First-principles data

crystal & space group & functional & result \\
\hline
Ti₃Mn₂Ru & P4/mmm & r2SCAN meta-GGA & Mn-site V_zz -0.07 ×10²¹ V/m²; Mn quadrupolar asymmetry parameter η_Q 0.00; magnitude of the Mn quadrupole coupling constant 0.544 MHz; highest nuclear quadrupole resonance frequency of manganese 0.163 MHz; Ru-site V_zz 0.49 ×10²¹ V/m²; Ru quadrupolar asymmetry parameter η_Q 0.00 \\
MgFeRuP₂ & I4̄m2 & r2SCAN meta-GGA & Mg-site V_zz -0.88 ×10²¹ V/m²; Mg quadrupolar asymmetry parameter η_Q 0.01; magnitude of the Mg quadrupole coupling constant 4.25 MHz; highest nuclear quadrupole resonance frequency of magnesium 1.27 MHz; Fe-site V_zz -0.84 ×10²¹ V/m²; Fe quadrupolar asymmetry parameter η_Q 0.98 \\
Cu3Mo2O8(OH)2 & P-1 & r2SCAN+U & Mo-site V_zz -2.74 ×10²¹ V/m²; Mo quadrupolar asymmetry parameter η_Q 0.38; magnitude of the Mo quadrupole coupling constant 1.46 MHz; highest nuclear quadrupole resonance frequency of molybdenum 0.425 MHz; H-site V_zz 3.90 ×10²¹ V/m²; H quadrupolar asymmetry parameter η_Q 0.01 \\
K₂ZnCr₄O₁₄·2H₂O & P1̄ & r2SCAN meta-GGA & K-site V_zz 1.20 ×10²¹ V/m²; K quadrupolar asymmetry parameter η_Q 0.42; magnitude of the K quadrupole coupling constant 1.75 MHz; highest nuclear quadrupole resonance frequency of potassium 0.900 MHz; Zn-site V_zz -1.94 ×10²¹ V/m²; Zn quadrupolar asymmetry parameter η_Q 0.25 \\
LaAu4In3 & R-3m & r2SCAN meta-GGA & La-site V_zz 3.84 ×10²¹ V/m²; La quadrupolar asymmetry parameter η_Q 0.00; magnitude of the La quadrupole coupling constant 19.1 MHz; highest nuclear quadrupole resonance frequency of lanthanum 4.10 MHz \\
RbCoScS₃ & P2₁/m & r2SCAN meta-GGA & Rb-site V_zz -3.92 ×10²¹ V/m²; Rb quadrupolar asymmetry parameter η_Q 0.66; magnitude of the Rb quadrupole coupling constant 12.7 MHz; highest nuclear quadrupole resonance frequency of rubidium 6.77 MHz; Co-site V_zz 4.08 ×10²¹ V/m²; Co quadrupolar asymmetry parameter η_Q 0.34 \\
dimanganese arsenide & P4/nmm & r2SCAN meta-GGA & As-site V_zz -1.04 ×10²¹ V/m²; As quadrupolar asymmetry parameter η_Q 0.00; magnitude of the As quadrupole coupling constant 7.81 MHz; highest nuclear quadrupole resonance frequency of arsenic 3.90 MHz \\
YB & R-3m & r2SCAN+rVV10 & Y-site V_zz -4.78 ×10²¹ V/m²; Y quadrupolar asymmetry parameter η_Q 0.00; B-site V_zz 0.03 ×10²¹ V/m² \\
Ni₃Rh₂Pt₃ & Immm & r2SCAN meta-GGA & Rh-site V_zz -1.56 ×10²¹ V/m²; Rh quadrupolar asymmetry parameter η_Q 0.78 \\
ordered W₀.₅Mo₀.₅SeS & P3̄m1 & r2SCAN+rVV10 & W-site V_zz -18.9 ×10²¹ V/m²; W quadrupolar asymmetry parameter η_Q 0.00; Mo-site V_zz -5.91 ×10²¹ V/m²; Mo quadrupolar asymmetry parameter η_Q 0.00; magnitude of the Mo quadrupole coupling constant 3.15 MHz; highest nuclear quadrupole resonance frequency of molybdenum 0.944 MHz \\
Ta₂CrB₂ & P4/mbm & r2SCAN meta-GGA & Ta-site V_zz 5.55 ×10²¹ V/m²; Ta quadrupolar asymmetry parameter η_Q 0.12; magnitude of the Ta quadrupole coupling constant 425 MHz; highest nuclear quadrupole resonance frequency of tantalum 91.0 MHz; Cr-site V_zz 0.76 ×10²¹ V/m²; Cr quadrupolar asymmetry parameter η_Q 0.00 \\
CsBiUO₆ & Imma & r2SCAN meta-GGA & Cs-site V_zz 1.31 ×10²¹ V/m²; Cs quadrupolar asymmetry parameter η_Q 0.23; magnitude of the Cs quadrupole coupling constant 0.109 MHz; highest nuclear quadrupole resonance frequency of cesium 0.023 MHz; Bi-site V_zz -13.7 ×10²¹ V/m²; Bi quadrupolar asymmetry parameter η_Q 0.09 \\